Simulation summary

Calculations on rhombohedral AlZn3GaSe6 in R3m, #160 (in the unit cell of ScZn3GaSe6) with rVV10 yield a wavenumber of the lowest-lying optical phonon at the Brillouin zone centre (negative if imaginary) of 23.53 cm^-1.